Computed values

[r2SCAN+rVV10] SiO2 (amorphous, ordinary density, from bond switching), reaction Si-O + HCl → Si-Cl + H-O of one molecule with one Si-O bond, local environment of one typical 1.62 Å bond before the molecule approaches: 4 O around the attacked Si, 2 Si around the departing O, with a 127° bond angle at the latter (remark: the glass is a bond-switching model): net charge on the attacked Si by Bader partitioning = 3.26 e, Bader effective charge of the departing O atom = -1.64 e
[r2SCAN+rVV10] amorphous hydrogenated silicon carbide (a-SiC:H) containing 42 at.% hydrogen (Si40C44H60 model), reaction Si-Si + H2S → Si-SH + H-Si of one molecule with one Si-Si bond, TS, typical 2.47 Å Si–Si bond with attacked Si (3 C, 1 Si) and leaving Si (3 C, 1 Si, angles to the bond 101°, 110°, 119°) (remark: the glass is a bond-switching model): net charge on the attacked Si by Bader partitioning = 2.40 e, Bader effective charge of the departing Si atom = 2.04 e, Bader effective charge of the S atom originating from the molecule = -0.24 e, net Bader charge on the transferring H = -0.20 e
[r2SCAN+rVV10] SiO2 glass with six Si atoms per OH group (represented by Si36O75H6), reaction Si-OH + H2S → Si-SH + H2O of one molecule with one Si-OH bond, at one 1.61 Å bond picked as typical, with the attacked Si bonded to 4 O, and the leaving O to 1 H and 1 Si at an angle of 120° to the bond, at the transition state (remark: the glass is a bond-switching model): net charge on the attacked Si by Bader partitioning = 3.16 e, Bader effective charge of the departing O atom = -1.33 e, Bader effective charge of the S atom originating from the molecule = -0.42 e, net Bader charge on the transferring H = 0.39 e
[r2SCAN+rVV10] a-SiOCN containing 11 at.% H (Si40O40N18C10H14 cell), reaction Si-N + CH3OH → Si-OCH3 + H-N of one molecule with one Si-N bond, at one 1.72 Å bond picked as typical, with the attacked Si bonded to 2 O and 2 N, and the leaving N to 3 Si at angles of 122° and 127° to the bond, before the molecule comes (remark: the glass is a bond-switching model): net charge on the attacked Si by Bader partitioning = 3.18 e, Bader effective charge of the departing N atom = -2.30 e
[r2SCAN+rVV10] non-crystalline SiCN hydrogenated to 21 at.% H (cell formula Si46N32C26H28), reaction Si-N + HCl → Si-Cl + H-N of one molecule with one Si-N bond, at one 1.73 Å bond picked as typical, with the attacked Si bonded to 1 H, 2 N and 1 C, and the leaving N to 3 Si at angles of 123° and 126° to the bond, before the molecule comes (remark: the glass is a bond-switching model): net charge on the attacked Si by Bader partitioning = 2.92 e, Bader effective charge of the departing N atom = -2.35 e
[r2SCAN+rVV10] HfSiO4 with an amorphous structure, reaction Si-O + H2S → Si-SH + H-O of one molecule with one Si-O bond, one 1.63 Å bond selected for a low-lying TS, attacked Si [4 O], leaving O [1 Si, 1 Hf], angle 121° to the bond, at the saddle point (remark: a learned potential made the glass; other bonds change too; the highest of 2 saddles): net charge on the attacked Si by Bader partitioning = 3.08 e, Bader effective charge of the departing O atom = -1.30 e, Bader effective charge of the S atom originating from the molecule = -0.70 e, net Bader charge on the transferring H = 0.66 e
[r2SCAN+rVV10] H-free a-SiO_xC_y with 9 at.% C (cell composition Si42C10O64), reaction Si-C + HCl → Si-Cl + H-C of one molecule with one Si-C bond, at one 1.89 Å bond picked as typical, with the attacked Si bonded to 2 O and 2 C, and the leaving C to 4 Si at angles of 82°, 112° and 120° to the bond, before the molecule comes (remark: the glass is a bond-switching model): net charge on the attacked Si by Bader partitioning = 3.03 e, Bader effective charge of the departing C atom = -2.74 e
[r2SCAN+rVV10] MgSiO3 with an amorphous structure, reaction Si-O + H2 → Si-H + H-O of one molecule with one Si-O bond, 1.56 Å Si–O bond, the one site taken for a low TS, attacked Si neighbours 4 O, leaving O neighbours 1 Si and 1 Mg, 144° to the bond, IS with the molecule adjacent (remark: a learned potential made the glass): net charge on the attacked Si by Bader partitioning = 3.24 e, Bader effective charge of the departing O atom = -1.60 e, q_Bader(attacking H of the molecule) = -0.04 e, net Bader charge on the transferring H = 0.03 e